DFT results

We ran r2SCAN+rVV10 on rhombohedral YIn2GaBr6 (R3, #146) and found that its mean Bader effective charge Q_B of Y is 2.07 e, its mean Bader effective charge Q_B of In is 0.76 e, its mean Bader effective charge Q_B of Ga is 0.70 e and its mean Bader effective charge Q_B of Br is -0.72 e.
When cubic Ba2RuH6 (Fm-3m, #225) is calculated with r²SCAN, the mean Bader effective charge Q_B of Ba is 1.46 e, the mean Bader effective charge Q_B of Ru is 0.13 e and the mean Bader effective charge Q_B of H is -0.51 e.
We ran r²SCAN on orthorhombic BaAg10In2 (Fmmm, #69) and found that its mean Bader effective charge Q_B of Ba is 1.29 e, its mean Bader effective charge Q_B of Ag is -0.17 e and its mean Bader effective charge Q_B of In is 0.19 e.
We ran r²SCAN on hexagonal W2MnFe3 (P63/mmc, #194) and found that its mean Bader effective charge Q_B of W is 0.26 e, its mean Bader effective charge Q_B of Mn is 0.23 e and its mean Bader effective charge Q_B of Fe is -0.25 e.
When W6Mo5Cr (P-1) is calculated with r²SCAN, the mean Bader effective charge Q_B of W is -0.13 e, the mean Bader effective charge Q_B of Mo is 0.09 e and the mean Bader effective charge Q_B of Cr is 0.35 e.
When marcasite iron ditelluride is calculated with r²SCAN, the mean Bader effective charge Q_B of Fe is 0.27 e and the mean Bader effective charge Q_B of Te is -0.14 e.
We ran r²SCAN on Ti2Zn2C (R-3m) and found that its mean Bader effective charge Q_B of Ti is 1.43 e, its mean Bader effective charge Q_B of Zn is -0.39 e and its mean Bader effective charge Q_B of C is -2.08 e.
When tetragonal RhAgSn4 (I4/mcm, #140) is calculated with r²SCAN, the mean Bader effective charge Q_B of Rh is -0.80 e, the mean Bader effective charge Q_B of Ag is -0.14 e and the mean Bader effective charge Q_B of Sn is 0.24 e.
We ran r²SCAN on Ba20RhRu11O48 (Pm) and found that its mean Bader effective charge Q_B of Ba is 1.61 e, its mean Bader effective charge Q_B of Rh is 1.32 e, its mean Bader effective charge Q_B of Ru is 1.92 e and its mean Bader effective charge Q_B of O is -1.14 e.
We ran r²SCAN on rhombohedral Y8Ga3Se4S (R-3m, #166) and found that its mean Bader effective charge Q_B of Y is 1.70 e, its mean Bader effective charge Q_B of Ga is -1.98 e, its mean Bader effective charge Q_B of Se is -1.52 e and its mean Bader effective charge Q_B of S is -1.61 e.
We ran r2SCAN+rVV10 on monoclinic Pb3WO6 (P21/c, #14) and found that its mean Bader effective charge Q_B of Pb is 1.35 e, its mean Bader effective charge Q_B of W is 3.07 e and its mean Bader effective charge Q_B of O is -1.19 e.
When orthorhombic CsHgF5 (Imma, #74) is calculated with r²SCAN, the mean Bader effective charge Q_B of Cs is 0.96 e, the mean Bader effective charge Q_B of Hg is 1.91 e and the mean Bader effective charge Q_B of F is -0.57 e.